Computed values

formula & space group & theory & result \\
\hline
Zr4Sn3SiTe4 & P-42m & r2SCAN & density 7.36 g/cm³; energy above competing phases 37 meV/atom; cohesive energy 4.63 eV/atom; states at Fermi level 0.19 per eV per atom \\
Te2Se & P63mc & r2SCAN+rVV10 & density 6.05 g/cm³; energy above competing phases 54 meV/atom; cohesive energy 2.51 eV/atom \\
triclinic Mg₈Mo₁₆PoO₅₅ & P1 & HSE06 & computed band gap 2.4 eV \\
monoclinic Bi₃CrGeVO₁₂ & P2₁/m & r2SCAN & density 6.09 g/cm³; energy above competing phases 18 meV/atom; cohesive energy 4.73 eV/atom \\